DFT results

ordered Ba0.5Ca0.5ReH9 (P-3m1) | PET-OMAD-S (machine-learned potential) | volume: 8.9 A^3/atom
aluminum orthoniobate (Pbcn) | r2SCAN+D3(BJ) | volume: 10.0 A^3/atom
zinc blende aluminum monophosphide, Te replacing P (Te(P)), site fraction 1/16 | rSCAN (remark: doubtful: it includes the strain energy of another functional's geometry) | ΔE_sub: 1.73 eV
magnesium monoxide(110) slab (Fm-3m), 10.5-Å-thick slab | PBE+D3(BJ) | CBM depth below vacuum: 2.64 eV [measured: MgO (Fm-3m): electron affinity 1 eV]